Computed values

[rev-vdW-DF2] Pb3P2As4Cl4 (P3m1): ΔHf = -0.16 eV per atom
[PBEsol] SbSe3 (P4/mmm): volume per atom = 23.6 Å³ per atom
[PBEsol] Ni3Mn3AsP2 (P-6), -2.4% isotropic strain within the (0001) plane: mean density of states in a window of roughly ±0.2 eV centred on EF = 0.541 states/eV per atom, spin polarisation near the Fermi level = -55.50 %, highest spin moment of any atom = 2.186 μB, strain energy per atom = 13.48 meV per atom, avg. in-plane stress (+ = tension) = -7.970 GPa
[PET-OMAD-S (machine-learned potential)] AlGaAsSb (P3m1), [1-100]–[0001] shear strain: +3.6% (remark: without LO-TO splitting): highest Γ-point phonon frequency = 342 1/cm
[PBE] SrTiO3 (Amm2), -2% biaxial strain in the (010) plane: strain energy per atom = 10.91 meV per atom, avg. in-plane stress (+ = tension) = -7.163 GPa
[PBE] Na3PO4 (I-42m), with the lattice vectors of Na3VO4 (remark: doubtful): hole effective mass (harmonic mean over directions) = 6.248 m0
[PBEsol] K3BrI2 (P4/mmm): low-frequency dielectric constant = 9.7
[MACE-MPA-0 (machine-learned potential)] VW2N3 (Immm) (remark: not the ground state; without LO-TO splitting): highest Γ-point phonon frequency = 617 1/cm
[HSE06@PBE] Ga3InSe2S2 (P3m1), +2.4% isotropic strain within the (10-10) plane: calculated smallest direct gap = 1.446 eV
[PBEsol] AgK5S3 (P-62m) (remark: doubtful: the cell is unstable against strain in DFT): elastic stiffness c11 = 31.58 GPa, elastic stiffness c12 = 28.75 GPa, elastic stiffness c13 = 0.08 GPa, elastic stiffness c33 = 27.07 GPa, elastic stiffness c44 = -11.91 GPa
[MACE-MPA-0+D3(BJ) (machine-learned potential)] W3MoSe8 (P-6m2), -2% biaxial strain in the (0001) plane: volume per atom = 19.9 Å³ per atom
[SevenNet-0 (machine-learned potential)] MoW2O9 (Cmmm): volume per atom = 15.7 Å³ per atom
[LDA] VRbCl3 (P63/mmc), +2.25% isotropic strain within the (0001) plane: magnetic moment = 0.45 Bohr magnetons per atom
[r²SCAN] GaIn3SbAs3 (Pmm2): lowest Γ-point phonon frequency excluding acoustic modes (imaginary reported as negative) = 44.43 1/cm
[PBE] RuWO4 (Cmmm), +2% isotropic strain within the (010) plane: mean density of states in a window of roughly ±0.2 eV centred on EF = 0.460 states/eV per atom, strain energy per atom = 16.64 meV per atom, avg. in-plane stress (+ = tension) = 11.04 GPa
[r²SCAN] Sn2InCu3Ag2 (Pm), at 4.5 GPa: longest In bond length in the first coordination shell = 3.068 angstrom, dilatation ΔV/V = -4.567 %